First-principles data

zircon-type neodymium orthovanadate by r2SCAN (remark: 4f levels left out) => calculated dE_g/d ln V -1.08 eV, hydrostatic pressure coefficient of E_g 8.6 meV per GPa, calculated direct-gap volume deformation potential a_V -1.08 eV
ZrSnO4 (space group Cmmm) by r2SCAN => calculated dE_g/d ln V -6.60 eV, hydrostatic pressure coefficient of E_g 32.1 meV per GPa, calculated direct-gap volume deformation potential a_V -6.60 eV